Calculated properties

According to HSE06, ErMoO4Br (P-1) has a volume per atom of 17.6 Å³ per atom.